compound & case & method & remark & result \\
\hline
Si(110), with one H on each top Si atom & etch step (*Si)(*SiH)2Si(NH2) + HF(g) → (*Si)(*SiH)SiF(NH2) + *SiH2 (HF breaking the Si-Si chain bond), 1.25 nm² cell & RPBE//r2SCAN+rVV10 & not checked against measurements & adsorption energy before reaction (negative if bound) -0.34 eV; reaction energy (from the separated reactants to the product) 0.52 eV; reaction energy (from the separated reactants to the product, at the best site found) 0.46 eV \\
clean (0001) surface of ruthenium & band of the bend of CH bonded to two C and Ru (mixed with the C-C stretch of CH bonded to two C and Ru; the 4th highest in wavenumber of 7 such; 6 modes per cell) at the reacting site after the step RuCp2 → Ru(C5H5)* + C5H5*, cell area 1.0 nm² & PBEsol & not checked against measurements; the product may have lower forms & infrared intensity (per cell, field normal to the surface) 1.3 km/mol \\